Crystal, Symmetry, Case, Theory, Remark, Result
CuAlTe2, I-42d, "Re substituting for Cu, 1 in 10", HSE12s, -, net spin magnetisation per cell 2 Bohr magnetons; maximum local spin moment 1.405 Bohr magnetons
mitrofanovite Pt₃Te₄, -, "point defect S_Te (site 1 of 2), sublattice concentration 1/16", r²SCAN+D3(BJ)-ATM, -, ΔE_sub 0.2 eV
m-lanthanum vanadate, -, "point defect H_O (site 1 of 4), sublattice concentration 1/16", r²SCAN, -, ΔE_sub 4.6 eV
ordered Si₀.₅Ge₀.₂₅Sn₀.₂₅, "P3m1, no. 156", "point defect Sn_Ge× (next to 1 Si and 3 Sn), 36-atom supercell, referenced to the pure elements", LDA, doubtful: it includes the strain energy of another functional's geometry, ΔEf 0.4 eV
MoNiAs, P-62m, "P substituting for As (3-fold site), 1 in 9", LDA, doubtful: it includes the strain energy of another functional's geometry, ΔE_sub -1.1 eV
RhTeBr, "R3m, no. 160", -, r²SCAN+rVV10, -, a 3.728 Å; unit-cell parameter c 18.86 Å; crystallographic density Dx 6.810 g/cm³; average nearest-neighbour interatomic distance 2.600 Å; mean interatomic distance between rhodium and its 6 nearest neighbouring atoms 2.616 Å
LaSc₃I₄Br₄, "Cm, no. 8", -, vdW-DF-C09, -, cell volume per atom 30 Å³ per atom
Zr6PtPd, Pm-3, "Hf substituting for Zr, 1 in 24", HSE06, -, ΔE_sub 0.1 eV
Ni2MoGe3, Pmc21, "(010) surface, 8.8 Å film", HSE06, -, workfunction 4.1 eV
(112̄0) FePt₂Au surface, "R3̄m, no. 166", 8.3 Å thick layer, r²SCAN, -, total magnetic moment per atom 1.0 Bohr magnetons per atom
ordered In₀.₆₂₅Al₀.₃₇₅Sb, "Cm, no. 8", "point defect Alᵢ×, supercell size: 48 atoms", HSE06, -, calculated widest DOS gap near the Fermi level EF 0.584 eV; calculated HOMO-LUMO energy gap ΔEHL 0.000 eV
Co2PtNi3Al6, P2/m, "(100) surface, 12.2 Å film", AM05, doubtful: it includes the strain energy of another functional's geometry, specific surface energy 2.1 J m-2